DFT results

Within r²SCAN+rVV10, the (10-10) surface of Ni3Te [P63/mmc] is found to have a work function of 4.50 eV.
Within DFT (r2SCAN), orthorhombic TiRu₄Ta₃O₁₆ [Pmm2] is found to have a density of 7.83 g/cm³, an energy above competing phases of 35 meV/atom, a cohesive energy of 6.35 eV/atom and a states at Fermi level of 0.07 per eV per atom.
The (110) face of cubic NiZn₃ [Pm3̄m] (NSP calculation) was studied in DFT (r2SCAN), where its work function equals 4.53 eV.
orthorhombic CaNb₂Se₄ [Pbcm] was studied in r²SCAN+rVV10, where its volume equals 22.5 Å³ per atom.